| compound | symmetry | theory | result |
|---|---|---|---|
| Sr16Cu8O23 | P-1, No. 2 | r2SCAN+U | bulk modulus B 102 GPa |
| SiB5C | C2/m | r2SCAN meta-GGA | total magnetic moment per atom 0.00 μB/atom |
| IrAsO5 | P2_12_12, No. 18 | r2SCAN+rVV10 | E_form -1.00 eV/atom |
| Mg2MnWN4 | P2_1/m, No. 11 | r2SCAN meta-GGA | E_form -0.84 eV/atom |